First-principles data

1. Sr$_3$BiRhO$_6$ [R-3c, #167]: r²SCAN electronic permittivity 5.29, ionic permittivity 14.8, refractive index 2.30, birefringence 0.427, reflectance below the gap 0.155, electronic polarisability 22.6 Å³ per formula unit
2. Y$_2$AlVO$_6$ [P2$_1$/c, #14]: r²SCAN+U and HSE06 electronic permittivity 4.12, ionic permittivity 13.4, refractive index 2.03, birefringence 0.014, reflectance below the gap 0.116, electronic polarisability 13.1 Å³ per formula unit
3. La3NTe3 [C2/m]: r²SCAN and r²SCAN+rVV10 electronic permittivity 8.14, ionic permittivity 15.0, refractive index 2.85, birefringence 0.128, reflectance below the gap 0.231, electronic polarisability 37.1 Å³ per formula unit
4. Ag$_4$SiO$_4$ [P4$_2$/n, #86]: HSE electronic permittivity 4.63, refractive index 2.15, birefringence 0.016, reflectance below the gap 0.133, electronic polarisability 17.1 Å³ per formula unit